Formula  Case  Method  Remark  Change in E_ads with respect to the pristine surface (positive = less strongly bound) [eV]
HI on Mo(110) with 5.3 preadsorbed I atoms per nm²  supercell area of 1.12 nm²  r2SCAN+rVV10//rev-vdW-DF2  the same calculation in rev-vdW-DF2 missed its lab check on clean surfaces; an adsorbed state may be short-lived  0.36
Ru(dmbd)(CO)3 adsorbed on Ru(10-15) precovered with 5.9 O per nm²  1.69 nm² cell, dmbd: 2,3-dimethylbutadiene  rev-vdW-DF2  this method missed its lab check on clean surfaces; it may split as it lands; the search may have missed a lower arrangement of the layer; it binds differently on the clean surface  1.61